Calculated properties

dititanium nitride in P4_2/mnm, no. 136, interstitial Al atom (Al_i) | r²SCAN (remark: not checked against measurements) | solution energy of Al relative to bulk Al 4.78 eV
ditantalum carbide in P-3m1, no. 164, substitutional Ag impurity at the C site (Ag_C) | optB86b-vdW on r2SCAN geometries (remark: not checked against measurements) | solution energy of Ag relative to bulk Ag and diamond 8.71 eV
an extra Co atom in amorphous SiO2, charge +2, Fermi level at mid-gap, mean over cells' lowest sites | r2SCAN+rVV10 on r2SCAN geometries (remark: not checked against measurements; a learned potential made the glass) | solution energy relative to bulk Co 3.73 eV | dissolution energy with respect to a free Co atom -1.16 eV
TaSi2 in P6222, interstitial Co | RPBE on r2SCAN geometries (remark: not checked against measurements) | solution energy of Co relative to bulk Co 1.10 eV
zirconium(III) nitride in Fm-3m, no. 225, F at a vacancy trap on the N sublattice, F next to 6 Zr, including the vacancy's formation, F taken from F2 gas, removed N referred to the pure element | r2SCAN+rVV10 on rescaled r2SCAN geometries (remark: not checked against measurements) | dissolution energy neglecting zero-point vibrations 0.36 eV | solution energy including r2SCAN zero-point energy 0.37 eV
single Pb impurity atom in fluorosilicate glass (FSG) (SiOF) with 7% F, charge +1, Fermi level at mid-gap, mean over cells' lowest sites | HSE06 on r2SCAN geometries (remark: not checked against measurements; the glass is a bond-switching model) | dissolution energy with respect to a free Pb atom -1.26 eV
amorphous SiO2, one CO molecule, at one cell's lowest site, centred 3.2 Å from the nearest atom of the undisturbed glass, closest contact C to O 3.10 Å | r2SCAN on r2SCAN+rVV10 geometries (remark: not checked against measurements; a learned potential made the glass) | insertion energy (from the gas phase, negative when bound) -0.14 eV
phosphosilicate glass with one P to eight Si (modelled as Si32P4O74), one NO molecule, at one cell's lowest site, centred 2.73 Å from the nearest atom of the undisturbed glass, closest contact N to O 2.63 Å | r2SCAN+rVV10 (remark: not checked against measurements; the glass is a bond-switching model; the search can miss sites where the gas takes an electron or reacts) | insertion energy (from the gas phase, negative when bound) -0.36 eV | zero-point energy correction to the solution energy 0.04 eV
an extra Co atom in amorphous Si3N4, charge +3, Fermi level at mid-gap, mean over cells' lowest sites | PBEsol on r2SCAN geometries (remark: not checked against measurements; a learned potential made the glass; charge or spin leaves the guest in some cells; the guest binds to a flaw of the glass in some cells; an electronic state is unsure; this method may prefer other sites) | solution energy relative to bulk Co 4.98 eV | dissolution energy with respect to a free Co atom -0.84 eV
HfC in Fm-3m, H trapped at a vacancy of Hf, H next to 5 Hf, host C displaced off the lattice sites, including the vacancy's formation, H taken from H2 gas, removed Hf referred to the pure element | RPBE on rescaled r2SCAN geometries (remark: not checked against measurements) | dissolution energy neglecting zero-point vibrations 7.28 eV | solution energy including r2SCAN zero-point energy 7.30 eV
W in Pm-3n, interstitial O, most stable site, O next to 5 W, O taken from H2O with release of H2 | RPBE on rescaled r2SCAN geometries (remark: the same calculation in r2SCAN missed its lab check on heats of solution) | dissolution energy neglecting zero-point vibrations 2.47 eV | solution energy including r2SCAN zero-point energy 2.28 eV
amorphous GeS2, one H2 molecule, at one cell's lowest site, centred 3.38 Å from the nearest atom of the undisturbed glass, closest contact H to S 3.24 Å | PBE0-D3(BJ) on r2SCAN+rVV10 geometries (remark: not checked against measurements; a learned potential made the glass) | insertion energy (from the gas phase, negative when bound) -0.13 eV
an extra Ga atom in hydrogenated amorphous silicon nitride (SiN:H) with 20% H, charge +1, Fermi level at mid-gap, mean over cells' lowest sites | DD-PBE0 on r2SCAN geometries (remark: not checked against measurements; the glass is a bond-switching model; the guest binds to a flaw of the glass in some cells) | dissolution energy with respect to a free Ga atom -1.61 eV
Rh in Fm-3m, N trapped at a vacancy, N next to 5 Rh, including the vacancy's formation, N taken from N2 gas | r2SCAN+rVV10 on rescaled r2SCAN geometries (remark: not checked against measurements) | dissolution energy neglecting zero-point vibrations 2.73 eV | solution energy including r2SCAN zero-point energy 2.75 eV
palladium in Fm-3m, no. 225, interstitial C atom (C_i), most stable site, C next to 6 Pd, C taken from diamond | r2SCAN+rVV10 on rescaled r2SCAN geometries (remark: the same calculation in r2SCAN missed its lab check on heats of solution; run without spin, though r2SCAN would give the crystal moments) | dissolution energy neglecting zero-point vibrations 0.42 eV
Al3Sc in Pm-3m, Co on Al's site | r²SCAN (remark: not checked against measurements) | E_sol(Co), μ_Co = E_bulk(Co), μ_Al = E_bulk(Al) 0.31 eV
rhodium aluminide in Pm-3m, no. 221, interstitial Cl atom (Cl_i), most stable site, Cl next to 2 Al and 4 Rh, Cl taken from Cl2 gas | r²SCAN (remark: not checked against measurements; the small cell strains the interstitial, raising its energy) | dissolution energy neglecting zero-point vibrations 7.21 eV | solution energy E_sol including zero-point energy 7.26 eV
tantalum(III) nitride in P-62m, no. 189, interstitial F atom (F_i), most stable site, F next to 4 Ta and 6 N, F taken from F2 gas | r2SCAN+rVV10 on rescaled r2SCAN geometries (remark: not checked against measurements) | dissolution energy neglecting zero-point vibrations -1.26 eV | solution energy including r2SCAN zero-point energy -1.20 eV
WSi2 in I4/mmm, Cu on W's site | optB86b-vdW on r2SCAN geometries (remark: not checked against measurements; may not be converged with the cell's size) | E_sol(Cu), μ_Cu = E_bulk(Cu), μ_W = E_bulk(W) 2.79 eV
added K atom in a-Si2N2O, charge +1, Fermi level at mid-gap, mean over cells' lowest sites | DD-PBE0 on r2SCAN geometries (remark: not checked against measurements; a learned potential made the glass; the guest binds to a flaw of the glass in some cells; the glass settled further in some cells) | dissolution energy with respect to a free K atom -2.20 eV
glassy TiO2, one Ar atom, at one cell's lowest site, centred 2.3 Å from the nearest atom of the undisturbed glass, closest contact Ar to O 2.58 Å | PBE0-D3(BJ) on r2SCAN+rVV10 geometries (remark: not checked against measurements; a learned potential made the glass) | insertion energy (from the gas phase, negative when bound) 1.28 eV
low-density a-SiO2 with one extra Al atom, charge 0, mean over cells' lowest sites | HSE06 on r2SCAN geometries (remark: not checked against measurements; the glass is a bond-switching model) | dissolution energy with respect to a free Al atom -1.47 eV
titanium aluminum nitride (TiAlN2) in I4_1/amd, no. 141, substitutional Zn impurity at the Ti site (Zn_Ti), an ordered alloy | optB86b-vdW on r2SCAN geometries (remark: not checked against measurements) | E_sol(Zn), μ_Zn = E_bulk(Zn), μ_Ti = E_bulk(Ti) 3.54 eV
added Ir atom in a-HfO2, charge -1, Fermi level at mid-gap, mean over cells' lowest sites | r²SCAN (remark: not checked against measurements; a learned potential made the glass; the glass settled further in some cells) | solution energy relative to bulk Ir 3.91 eV | dissolution energy with respect to a free Ir atom -3.19 eV
pentatitanium trisilicide in P6_3/mcm, no. 193, O at a vacancy trap on the Si sublattice, O next to 3 Ti, including the vacancy's formation, O taken from O2 gas, removed Si referred to the pure element | PBEsol on rescaled r2SCAN geometries (remark: not checked against measurements; a site further from the vacancy may bind it more) | dissolution energy neglecting zero-point vibrations -0.71 eV | solution energy including r2SCAN zero-point energy -0.70 eV
added Ge atom in a-Al2O3, charge +4, Fermi level at mid-gap, mean over cells' lowest sites | HSE06 on r2SCAN geometries (remark: not checked against measurements; a learned potential made the glass) | dissolution energy with respect to a free Ge atom -0.99 eV
Ru-Al compound Ru2Al3 in I4/mmm, no. 139, F at a vacancy trap on the Ru sublattice, F next to 5 Al, including the vacancy's formation, F taken from F2 gas, removed Ru referred to the pure element | r2SCAN+rVV10 on rescaled r2SCAN geometries (remark: not checked against measurements) | dissolution energy neglecting zero-point vibrations -0.81 eV | solution energy including r2SCAN zero-point energy -0.80 eV
HfN in Fm-3m, Ru on Hf's site, rich limits set by the pure elements or spontaneous vacancies, ignoring other compounds | optB86b-vdW on r2SCAN geometries (remark: not checked against measurements) | E_sol(Ru), Hf-rich, μ_Ru = E_bulk(Ru) 4.14 eV | E_sol(Ru), N-rich, μ_Ru = E_bulk(Ru) 2.48 eV
added Mo atom in a-La2O3, charge +4, Fermi level at mid-gap, mean over cells' lowest sites | HSE06 on r2SCAN geometries (remark: not checked against measurements; a learned potential made the glass; the glass settled further in some cells; this method may prefer other sites) | dissolution energy with respect to a free Mo atom -5.92 eV
tantalum aluminum carbide (Ta2AlC) in P6_3/mmc, no. 194, substitutional Cu impurity at the Ta site (Cu_Ta) | PBEsol on r2SCAN geometries (remark: not checked against measurements) | E_sol(Cu), μ_Cu = E_bulk(Cu), μ_Ta = E_bulk(Ta) 2.80 eV
tungsten hemicarbide in P-31m, no. 162, substitutional Si impurity at the C site (Si_C), the lowest of the inequivalent sites | PBEsol on r2SCAN geometries (remark: not checked against measurements) | solution energy of Si relative to bulk Si and diamond 3.53 eV
an extra Cu atom in amorphous Ta2O5, charge +2, Fermi level at mid-gap, mean over cells' lowest sites | r2SCAN+rVV10 on r2SCAN geometries (remark: not checked against measurements; a learned potential made the glass) | solution energy relative to bulk Cu -0.01 eV | dissolution energy with respect to a free Cu atom -4.15 eV